r²SCAN predicts that chalcopyrite-type zinc germanium phosphide (biaxially strained by -1% in the (110) plane) has a computed min. direct gap of 1.482 eV. When unstrained ZnGeP2 (chalcopyrite, I-42d) is measured, the smallest direct gap is 2.37 eV (300 K, A transition, pseudodirect material).
r²SCAN gives ZrHfFe₂Mn₂Si₄ [C222] (remark: without LO-TO splitting) a highest-frequency Γ mode without LO–TO splitting of 514 1/cm.
r2SCAN+rVV10 predicts that Pb₂VBr₆ [C2/m] has a frequency of the lowest Γ-point optical mode (negative values denote imaginary frequencies) of 35.51 1/cm.
r²SCAN gives B2 CoFe [Pm-3m] (-1% biaxial strain in the (111) plane) a frequency of the lowest Γ-point optical mode (negative values denote imaginary frequencies) of 277.8 1/cm.
HSE predicts that lithium thiogallate [I4̄2d] has an enthalpy of formation of -1.14 eV per atom.
HSE06+D3 gives AuC₂N₃ [Cmcm] ((001) biaxial strain, ε∥ = +2.4%, ε⊥ = 0) an average nearest-neighbor distance ⟨dNN⟩ of 1.312 Å, a shortest bond length from Au to its first coordination sphere of 1.954 Å and a longest center-to-vertex distance in the Au coordination polyhedron of 1.954 Å.
HSE gives ScCaS₂ [P4/mmm] a near-Fermi-level density of states (DOS, window half-width ≈ 0.2 eV) of 0.299 states/eV per atom and an average vF of 7.398 10⁵ m/s.
OFR2 gives gamma-silicon nitride [Fd3̄m] (strained +1.8% in shear between [001] and [110]) an E_strained − E_unstrained of 2.770 meV/atom and a shear component of the stress tensor of 6.027 GPa.
AM05 predicts that Al₅Ni₂Ru₃ [P2/m] has an enthalpy of formation of -0.70 eV per atom.
PET-OMat-S (machine-learned potential) gives TiMnRhSi [F-43m] a frequency of the lowest Γ-point optical mode (negative values denote imaginary frequencies) of 262.1 1/cm.
r²SCAN predicts that GaInAg₄O₈ [I4̄] has a volume of 11.7 Å³/atom.
r²SCAN gives MgBa₄ [I4/m] a near-Fermi-level density of states (DOS, window half-width ≈ 0.2 eV) of 1.401 states/eV per atom.